Q: What does G0W0@r²SCAN give for AlGe in P-1?
A: The mean free path for inelastic scattering of 5 eV electrons at the G0W0 level is 3.8 nm.

Task: estimate the G0W0@r²SCAN result for In4GeBi2Te in I-42m, No. 121.
Answer: mean free path for inelastic scattering of 5 eV electrons at the G0W0 level 2.3 nm, inelastic lifetime τ of 2 eV holes in the G0W0 approximation 21.6 fs and inelastic scattering length of holes at 2 eV in the G0W0 approximation 6.4 nm